First-principles data

Ag2HgSiS4 (space group I-42m); DFT (PBEsol); lowest optical phonon frequency at Γ (imaginary shown as negative) 25.33 1/cm